DFT results

formula & system & theory & Si-Cl distance at the transition state (a bond that the reaction forms) [Å] & scissile Cl–H bond length in the transition structure [Å] & lower bound on the imaginary frequency of the transition state [1/cm] \\
\hline
Si(100)-(2×1), with one H on each dimer atom & etch step (*Si)2(*SiH)Si• + HCl(g) → (*Si)2(*SiH)SiCl + H(g) (the dangling bond taking Cl from HCl), 1.18 nm² cell & r2SCAN+rVV10 & 2.26 & 1.66 & 652 \\